Calculated properties

With rev-vdW-DF2, we obtain for trigonal ZrSiC2 [P3m1] (remark: doubtful) a reciprocal of the direction-averaged inverse hole effective mass of 1.166 mₑ.